{"formula": "K2VNbS6", "sg": "#83", "case": "pressurized to 6 GPa", "xc": "DFT (PBE)", "density of states within about 0.2 eV of the Fermi level [states/eV per atom]": 0.392}
{"formula": "tungsten ditelluride", "case": "freestanding sheet, uniaxial strain of -0.8% in the sheet plane, transverse to the shortest primitive vector", "xc": "r2SCAN+rVV10", "electron affinity [eV]": 3.67}